Calculated properties

Compound, Symmetry, System, Theory, Remark, Result
tetragonal TiPt5P, "P4/mmm, #123", "(001) biaxial strain, ε = +2%", PBEsol+DMFT, -, largest lasting moment of a d shell in the paramagnet 0.204 μB; largest instantaneous moment of a d shell 1.555 μB; mass enhancement of the quasiparticles 1.087
cubic TaCo4Au, "F-43m, #216", -, TM, doubtful, net moment 0.73 μB/atom
monoclinic Ca4Cd2As2BiSb, "Cm, #8", using the Ca4Mg2As2BiSb cell parameters, GGA-PBEsol, -, hole mass (harmonic mean over directions) 0.273 m_e
cubic YMgAl4, "F-43m, #216", -, r²SCAN, -, energy of formation -0.27 eV/atom
trigonal ordered Sr0.25Ca0.75Cu, "P3m1, #156", uniaxially strained by -1% along [1-100], HSE06, -, density of states within about 0.2 eV of the Fermi level 0.441 states/eV per atom
CsAuC2, P42/mmc, -, HSE06, -, energy of formation 0.14 eV/atom
monoclinic Mg2HfO4, "C2/m, #12", -, GGA-PBEsol, -, volume 12.7 Å³/atom
AuRhO2, R-3m, +1.8% shear strain between [1-100] and [0001], HSE06, doubtful, calculated smallest direct gap 3.012 eV
orthorhombic Ni2Cu3, "Immm, #71", "(100) biaxial strain, ε = -1%", HSE06, -, net moment 0.34 μB/atom
orthorhombic Fe3PtNi4, "Pmmm, #47", uniaxially strained by +0.5% along [100], GGA-PBEsol, -, "density of states within about 0.2 eV of the Fermi level 0.880 states/eV per atom; spin polarisation near the Fermi level -58.36 %; largest spin moment on one atom 2.836 μB; energy relative to the unstrained cell 0.229 meV/atom; uniaxial stress, positive in tension 1.492 GPa"
triclinic C10H15N3S8, "P1, #1", -, r²SCAN+D3(BJ), doubtful, mean electron mass 3.11 m_e
orthorhombic Ir3Co4, "Immm, #71", P = 6 GPa, GGA-PBEsol, -, volume 11.7 Å³/atom